DFT results

| compound | symmetry | system | theory | remark | result |
|---|---|---|---|---|---|
| TiTa₃Nb₃ | No. 11 | - | DFT-r2SCAN | - | enthalpy of formation 0.02 eV per atom |
| Ba₂Pt₃ | No. 166 | - | DFT-r2SCAN | - | incompressibility 69 GPa |
| Y₃RuCu₂ | No. 164 | - | DFT-r2SCAN | - | enthalpy of formation -0.28 eV per atom |
| Cu₃AuGa₄Te₈ | No. 1 | - | r2SCAN+rVV10 | - | net magnetic moment μ 0.00 μB per atom |
| Hf₃FeGe₃ | No. 12 | - | DFT-r2SCAN | - | incompressibility 144 GPa |
| Ag₈Hg₄Sn₃MoSe₁₆ | No. 8 | - | r2SCAN+rVV10 | the magnetic order is undecided | net magnetic moment μ 0.06 μB per atom |
| SrHf₁₅Si₁₆ | No. 8 | - | DFT-r2SCAN | - | enthalpy of formation -0.76 eV per atom |
| Ca₃Al₂P₄ | No. 15 | - | DFT-r2SCAN | - | hydrogenic donor ionization energy ED 66.8 meV; effective donor Bohr radius aD 6.7 Å; total (electronic + ionic) dielectric constant ε0 for screening of a point charge 16.3 |
| monoclinic Cu2SiS3 | Cc | Fe on Si's site | the study of a defect (r2SCAN, against HSE06's band edges) | - | ΔHf of the defect at EF = E_VBM + Eg/2 in its most favorable growth limit 0.23 eV |
| L21 Ni₂VAl (110) surface | - | no spin | DFT-r2SCAN | - | electron work function 4.61 eV |
| Ho₅SbTe₅ | No. 12 | - | r2SCAN+rVV10 | - | incompressibility 57 GPa |
| La₃Ni₄Si₄ | No. 71 | - | DFT-PBEsol | - | incompressibility 113 GPa |